Q: What does MACE-MPA-0 (machine-learned potential) give for molybdenum tetraboride (Immm, No. 71)?
A: The Hill-averaged shear modulus G_H is 211.0 GPa, the Young's modulus (Voigt–Reuss–Hill average) is 503.3 GPa, the ν (Hill average) is 0.193, the longitudinal wave velocity of the polycrystalline aggregate is 10.18 km s⁻¹, the speed of sound (shear waves, polycrystal) is 6.281 km s⁻¹ and the θ_D from elastic constants is 1005 K.

Q: What does SevenNet-l3i5 (machine-learned potential) give for titanium monosilicide(100) surface (Cmmm, No. 65) (5.5 Å thick layer)?
A: The surface energy is 1.38 J m⁻².

Task: estimate the DFT-PBEsol result for marcasite iron ditelluride(010) surface (Pnnm, No. 58) (15.4 Å thick layer).
Answer: surface energy 1.07 J m⁻²

Task: estimate the r²SCAN+rVV10 result for an ultrathin sheet of Sb3In2GaSe6Te3 (remark: doubtful).
Answer: electron affinity (EA) 4.10 eV

Q: What does rev-vdW-DF2 give for an ultrathin sheet of BaSnPCl (R3m, No. 160) (1L nanosheet)?
A: The average nearest-neighbour interatomic distance is 2.902 angstrom, the separation of the outermost nuclei along the surface normal is 5.136 angstrom and the lattice parameter a is 4.265 angstrom.

Task: estimate the DFT-PBEsol result for Cr2VO4 (Fd-3m, No. 227).
Answer: E_form -1.87 eV atom⁻¹

Q: What does DFT-PBEsol give for Hf2ZrSnO8 (Immm)?
A: The theoretical density is 7.742 g/cm^3, the average nearest-neighbour interatomic distance is 2.074 angstrom, the lattice parameter a is 6.430 angstrom, the cell length b is 6.793 angstrom, the lattice constant c is 6.824 angstrom and the mean nearest-neighbour (NN) distance of tin for a coordination number of 6 is 2.080 angstrom.

Task: estimate the DFT (LDA) result for a neutral I-site vacancy in 2H-lead iodide (P-3m1, No. 164) (biaxially strained by -3% in the (0001) plane, cell of 27 atoms) (remark: doubtful: the moment doesn't fit the electron count, so bands are partly filled on this k-mesh).
Answer: net magnetic moment of the simulation cell (spin only) 0.749 μB and largest local magnetic moment (spin contribution) 0.049 μB

Q: What does SevenNet-0 (machine-learned potential) give for CdMgZn4Se6 (P3m1, No. 156)?
A: The bulk modulus B_0 is 51 GPa.

Task: estimate the DFT (r2SCAN) result for Fe4Ni(110) surface (I4/m, No. 87) (13.3 Å thick layer).
Answer: average DOS within approximately ±0.2 eV of the Fermi level 0.763 states/eV per atom, spin polarisation of the electronic states near the Fermi level -68.20 % and largest local magnetic moment (spin contribution) 3.151 μB

Task: estimate the DFT-PBE result for Nb2W3C2N3 (P-6m2, No. 187).
Answer: lattice parameter a 2.940 angstrom and lattice constant c 14.34 angstrom

Q: What does DFT (r2SCAN) give for C16 Zr2Fe(101) surface (10.4 Å thick layer)?
A: The average nearest-neighbour interatomic distance is 2.556 angstrom, the z_max − z_min of the slab's atomic positions is 8.927 angstrom and the min. internuclear distance is 2.495 angstrom.